First-principles data

Within ωB97M-V/SMD//B3LYP-D4, the third transition state in the aqueous cleavage of the Si-N bond of Si(NH2)(OH)2-N(SiH3)2 (a cluster model of silicon nitride) by two HF (3 further explicit waters, etchant at 1 mol/L, its parts already together, associative path; at this point: 2 H transfers) is found to have a Wiberg bond index (WBI) for the Si-N bond to the departing group of 0.58, a partial charge on the central Si from IAO population analysis of 1.83 e and a leaving N atom charge (IAO) of -1.33 e.
Within RPBE on r2SCAN geometries, Ge migration by the vacancy mechanism in NbC in Fm-3m (on C's site, paired with a vacancy of C) (remark: not checked against measurements; the ideal crystal is unstable in this method) is found to have a solute–vacancy binding energy (positive = attractive) of -0.02 eV.
a single Fe adatom on monolayer h-BN was studied in transition-state theory on HSE06//r2SCAN+rVV10 with r2SCAN+rVV10's prefactor (remark: the same calculation in r2SCAN+rVV10 missed its lab check on barriers; it may desorb before it hops; only a scale, as the barrier is under 3 kT), where its rate constant k_hop(250 °C) per path, easiest direction equals 1.2e+11 s⁻¹ and its rate constant k_hop(400 °C) per path, easiest direction equals 2.1e+11 s⁻¹.
The band of the rock of CH3 bonded to O (2 modes per cell) at the reacting site after the step O-H* + Hf(MeCp)2Me(OMe) → O-Hf(MeCp)Me(OMe)* + MeCpH on hydroxylated α-cristobalite SiO2(101) (single silanols, 4.9 OH/nm²) (lateral cell size 1.6 nm²) was studied in r2SCAN+rVV10 (remark: such values missed their lab check in r2SCAN+rVV10; the product may have lower forms), where its intensity-weighted band center in the harmonic approximation equals 1182 cm^-1 and its harmonic band position after H → D exchange equals 914 cm^-1.
Within hybrid DFT (HSE06), Ge-doped t-Hf0.75Zr0.25O2 (P42/nmc, 3.12% Ge on cation sites) (fully relaxed, single Hf23Zr8GeO64 SQS) (remark: not checked against measurements) is found to have a calculated energy gap (counting any defect levels) of 6.10 eV.
the splitting of Al(CH3)3Cl* into Al(CH3)2Cl* and CH3* on the NiAl(100) surface with aluminum as the outermost layer was studied in rev-vdW-DF2 (remark: this method puts whole depositions too far uphill; a bond is so stretched that an adsorbate may be little more than its pieces), where its reaction energy with each species adsorbed separately equals -0.78 eV.
MoCl5 adsorbed on bare AlN(10-10) (coverage 1.08 per nm², intact) was studied in rev-vdW-DF2//r2SCAN+rVV10 (remark: not checked against measurements; partly dissociated, with a bond stretched by over 18%; at best metastable, as a reacted form is lower in r2SCAN+rVV10), where its adsorbate binding energy E_b (more negative = stronger binding) equals -5.17 eV.
Within r2SCAN ΔSCF, Se_{i} in sphalerite zinc(II) selenide (charge 0, atom: Zn with 4 Se at 2.42 to 2.49 Å, 2.5 Å from the defect) (remark: such values missed their lab check, which had only other elements) is found to have an E_B(Zn 2p) − E_B(Zn 2p, perfect crystal) of -0.09 eV, an initial-state Zn 2p binding-energy shift with respect to the pristine crystal of -0.09 eV and a final-state contribution to the Zn 2p core-level shift relative to the perfect crystal of 0.00 eV.
The etch step HF(g) → F (on 1 La) + H (on 1 O) (HF splitting its H-F bond, starting over La and O) on bare hexagonal La2O3(0001) (1.20 nm² cell) was studied in r2SCAN+rVV10 (remark: not checked against measurements; no saddle was found), where its activation energy relative to the start of the reaction path equals 0.00 eV.
An O atom (neighbours Ga at 1.87 Å (which has 4 O), Ga at 1.98 Å (4 O), Zn at 2.05 Å (3 O), In at 2.18 Å (5 O); 2.54 Å from the defect) at an O vacancy (charge 0; the missing O was bonded to 2 In, 1 Ga and 1 Zn; nearest metals Zn at 1.7 Å, Ga at 1.7 Å, In at 2.4 Å, In at 2.4 Å and Ga at 3.3 Å) in a-In–Ga–Zn–O with cation ratio In:Ga:Zn = 4:1:1 (broadened by 1 eV, energy scale aligned to the experimental peak of ZnO) was studied in r2SCAN with a full core hole (remark: not checked against measurements; a learned potential made the glass), where its O K-edge σ_abs at peak 1 of 3 equals 1.04 Mb, its O K-edge XAS peak cross-section (peak 2 of 3) equals 1.07 Mb and its oxygen K-edge X-ray absorption cross section at peak 3 of 3 equals 0.36 Mb.
the reaction Ru(CH2CHCHCH2)(PhEt)* + O* → Ru(CH2CHCHCH)(PhEt)* + OH* on Ru(0001) precovered with 5.0 O per nm² (1.59 nm² cell, PhEt: ethylbenzene) was studied in harmonic transition-state theory on optB88-vdW//rev-vdW-DF2 (remark: the same calculation in rev-vdW-DF2 missed its lab check on clean surfaces' barriers; a pose with a barely broken bond is lower; an adsorbed state may be short-lived; may be too fast, as any rise to the separated fragments isn't counted), where its log10 of the forward reaction rate per site in s⁻¹ at unit coverages and 200 °C equals -1.0, its log10 of the forward reaction rate per site in s⁻¹ at unit coverages and 300 °C equals 1.6 and its log10 of the forward reaction rate per site in s⁻¹ at unit coverages and 400 °C equals 3.3.
GaN(10-10), with one F on each top Ga and one H on each top N, after adsorbing 6.1 HF per nm² (0.99 nm² cell) was studied in HSE06//r2SCAN+rVV10 (remark: a rebuilt layer, which a real surface needn't reach), where its ΔE_vac vs. the unmodified surface (referenced to the potential deep in the slab) equals 0.75 eV.
Within HSE06 ΔSCF on r2SCAN+rVV10 geometries, a surface O atom (bonded to 2 Hf, and to Si of the adsorbate; 0.1 Å above the adsorbate-free surface's top heavy atom) beside reacted Si(OEt)4 (split into C6H15O3Si (on Hf and O) and C2H5O (on Hf)) on bare monoclinic HfO2(001) (coverage 0.95 per nm²) (remark: its lab check passed, but had no case like this; the surface is metastable, as it has a lower form; other products may be lower) is found to have an O 1s BE (vs. E_vac of the adsorbate-free surface, one-point calibration to experiment) of 537.35 eV and an oxygen 1s core-electron binding energy shift (ΔCEBE) from the same level in the substrate of 1.31 eV.
Within DFT (PBEsol), the band of the rock of NH2 bonded to two Mo (one mode per cell) at the reacting site after the step NH3 → NH2* + H* (NH3 dissociates at a bond to H) on clean (110) surface of molybdenum (lateral cell size 1.1 nm²) (remark: not checked against measurements; the product may have lower forms) is found to have an IR intensity per cell with the field normal to the surface of 0.0 km/mol.
heavily doped AlAs (F-43m) with 1.56% substitution of Al by Si ([Si] = 3.4×10²⁰ cm⁻³) (neutral dopants in a periodic supercell, lattice constants fixed at the undoped r2SCAN values, -43m site symmetry) was studied in DFT (r2SCAN) (remark: not checked against measurements), where its mean radius R_1 of the first coordination shell of Si equals 2.407 Å, its magnitude of the Si off-centring from the lattice site equals 0.00 Å and its mean nearest-neighbour distance at the substitution site in the pristine host equals 2.459 Å.
a lone cobalt adatom on a pseudomorphic Ru monolayer film on Ta(110) was studied in RPBE (remark: not checked against measurements; it's partly embedded in the top layer; functionals disagree on its spin; the clean slab's structure differs between functionals; the added element's arrangement is assumed), where its exchange diffusion barrier with a surface atom equals 0.550 eV.
Within r2SCAN ΔSCF on r2SCAN+rVV10 geometries, an O atom (bonded to 3 W of the surface; one of 2 alike) of reacted RuO4 (split into O2Ru (on W) and 2 × O (on W)) on W(110) with one threefold-site O atom per two top-layer W atoms (2×1 periodicity) (surface coverage 0.88 nm⁻²) (remark: not checked against measurements; other products may be lower) is found to have an O 1s binding energy shift relative to O bonded to Ru in gas-phase RuO4 (work function of the adsorbate-free surface added) of -4.06 eV, an O 1s BE shift, initial-state part (adsorbate-free surface WF added, reference: O bonded to Ru in gas-phase RuO4) of -1.23 eV and an electronic relaxation part of the work-function-corrected oxygen 1s XPS shift vs. O attached to Ru in RuO4 vapour (Φ of the adsorbate-free surface added) of -2.83 eV.
decomposition of Al(C2H5)F* to AlF* + C2H5* on D0₂₃-structured (I4/mmm) ZrAl3(110) with Al termination was studied in rev-vdW-DF2 (remark: this method missed its lab check; the top lies below the separated reactants or products), where its E_a from the adsorbed reactant equals 0.49 eV.
Dissolved Ta in NiSi2 (nickel disilicide) in Fm-3m (Δμ_i ≤ 0 and vacancy E_f ≥ 0 as the only bounds on the rich limits, no limits from other compounds) was studied in PBEsol on r2SCAN geometries (remark: not checked against measurements; this route is in doubt), where its equilibrium interstitial diffusion activation energy Q in the Ni-rich limit, measured from its lowest-energy site equals 5.19 eV and its equilibrium interstitial diffusion activation energy Q in the Si-rich limit, measured from its lowest-energy site equals 5.12 eV.
Interstitial Ag in rhombohedral BaTiO3 in R3m was studied in DFT (r2SCAN), where its Q_Bader(Ag), q = +3 equals 1.08 e, its Q_Bader(Ag), q = +2 equals 0.83 e and its Q_Bader(Ag), q = +1 equals 0.57 e.
Within DFT (r2SCAN), a Zn atom (bonded to 4 O; 3.32 Å from the defect) at an O vacancy (charge +2; the missing O was bonded to 4 Zn; nearest metals Zn at 1.9 Å, Zn at 2.1 Å, Zn at 2.4 Å, Zn at 3.0 Å and Zn at 3.3 Å) in non-crystalline Ga-Zn oxide of metal composition Ga:Zn = 1:2 (remark: not checked against measurements; a learned potential made the glass; without the cell's charged background, about 0.2 eV higher per unit of positive charge; with the core hole its sign may differ) is found to have an initial-state Zn 1s core-level binding energy shift relative to the Zn average in the defect-free film of -0.36 eV and a Zn 1s binding energy shift in the initial-state approximation, relative to the same atom without the defect of -0.27 eV.
interstitial O near the interface of Al2SiO5 on GaN(0001) (1.3 Å into the GaN from interface 2, the N face, (000-1), of GaN against Al2SiO5, bonded to 4 Ga at charge +2, bonded to 3 Ga at charge -2, Fermi level at the VBM of GaN, against O2 molecules) was studied in hybrid DFT (HSE06) (remark: one site in one model; not checked against measurements), where its E^f (q = +1) equals -0.43 eV and its E^f (q = 0) equals 0.76 eV.
Within rev-vdW-DF2, the reaction Ni(dmap)2* → Ni(CH3N(CH3)CH2C(CH3)O)(dmap)* + H* on Ni(111) (dmap: 1-dimethylamino-2-propoxide) (remark: this method missed its lab check) is found to have an E_a from the adsorbed reactant of 0.79 eV and a transition-state energy relative to the gas-phase reactant of -1.49 eV.
An ordered monolayer of the thiol C12H26S (R-SH → RS* + ½ H2, R = dodecyl) on adsorbate-free ZrN(100) was studied in r2SCAN+rVV10 on rev-vdW-DF2 geometries (remark: not checked against measurements; a small difference, which magnifies errors), where its ΔE_rxn per additional molecule for a coverage change from 3.18 to 3.82 nm⁻² (exothermic if negative) equals -3.4 eV and its ΔE_rxn per additional molecule for a coverage change from 3.82 to 4.77 nm⁻² (exothermic if negative) equals -2.4 eV.